Calculated properties

According to HSE06, NaBa$_{3}$Gd$_{3}$Si$_{6}$O$_{20}$ (Ama2, orthorhombic) has a calculated band gap of 6.4 eV.
At the r²SCAN level, V$_{2}$C (Pnma, orthorhombic) shows a states at the Fermi level per eV per atom of its element (V 3d) of 0.39 and a states at the Fermi level per eV per atom of its element (C 2p) of 0.015.
At the r²SCAN level, Ag7Sb9O25 (R3m) shows a mean Bader basin volume (Ag) of 20.4 Å³, a mean Bader basin volume (Sb) of 9.5 Å³ and a mean Bader basin volume (O) of 12.5 Å³.
At the r²SCAN level, NaSrPd$_{4}$ (F$\bar{4}$3m, cubic) shows a colour CIELAB (L*) of 81, a colour CIELAB (a*) of 1, a colour CIELAB (b*) of 3 and a colour CIELAB (C*) of 3.
According to r²SCAN, Rb$_{3}$Ta$_{3}$O$_{6}$(BO$_{3}$)$_{2}$ (P$\bar{6}$2m, hexagonal) has a mean Bader charge (Rb) of 0.86 e, a mean Bader charge (Ta) of 3.08 e, a mean Bader charge (B) of 2.41 e and a mean Bader charge (O) of -1.39 e.
At the r²SCAN+rVV10 level, Am$_{2}$Br$_{5}$ (P2$_{1}$/m, monoclinic) shows a volume of 31 Å³/atom.
At the r²SCAN level, Mg$_{14}$AlSi (Amm2, orthorhombic) shows a reflectance (450 nm) of 87 %, a reflectance (550 nm) of 87 %, a reflectance (633 nm) of 87 % and a reflectance (650 nm) of 87 %.
According to r²SCAN+rVV10, Fr$_{2}$LiAlAs$_{2}$ (Ibam, orthorhombic) has a calculated band gap of 1.6 eV.
According to r²SCAN, BaCmF$_{5}$ (C2/c, monoclinic) has a field gradient Vzz (Ba) of 5.90 ×10²¹ V/m², a field gradient's asymmetry (Ba) of 0.73, a quadrupole coupling size (Ba) of 33.7 MHz and a highest NQR line (Ba) of 18.3 MHz.
According to r²SCAN, Y2As4O9 (P-1) has a mean Bader basin volume (Y) of 12.3 Å³, a mean Bader basin volume (As) of 18.0 Å³ and a mean Bader basin volume (O) of 13.9 Å³.
According to r²SCAN, Ru-99 Moessbauer spectrometry of BiAm$_{3}$Ru$_{4}$O$_{14}$ (R$\bar{3}$m, rhombohedral) has a mean isomer shift against Ru metal of -0.33 mm/s.
At the r²SCAN+rVV10 level, La8Bi4SbTe3 (R-3m) shows a mean Bader charge (La) of 1.54 e, a mean Bader charge (Bi) of -1.61 e, a mean Bader charge (Sb) of -1.69 e and a mean Bader charge (Te) of -1.40 e.
At the r²SCAN+U level, hexagonal YMnO$_{3}$ (P6$_{3}$cm, hexagonal) shows an energy above hull of 0.0 meV/atom and a density of 5.12 g/cm³. In the lab, YMnO3 (P63cm) shows a density of 5.14 g/cm³ (hexagonal, single crystal).
According to r²SCAN+rVV10, La$_{5}$RuTe$_{4}$ (I4/m, tetragonal) has a plasma frequency of 1.51 eV, a rms Fermi velocity of 1.76 ×10⁵ m/s, a resistivity times mean free path of 42.7 ×10⁻¹⁶ Ω m², a lowest plasma frequency of 0.91 eV, a highest plasma frequency of 1.73 eV and a resistivity times mean free path along best axis of 33.3 ×10⁻¹⁶ Ω m².
At the r²SCAN shifted to the HSE06 gap level, LaAu$_{2}$O$_{4}$ (I4$_{1}$/a, tetragonal) shows a calculated onset above band gap of 0.05 eV, an onset of direct absorption at 10 per μm of 2.04 eV, a direct absorption at 589 nm of 12 per μm and an efficiency of an ideal solar cell 0.5 μm thick by direct absorption of 22.6 %.
According to r²SCAN, Gd$_{3}$TaO$_{7}$ (Cmcm, orthorhombic) has a nearest neighbours (Ta–O) of 1.96 Å and a nearest neighbours (Gd–O) of 2.23 Å.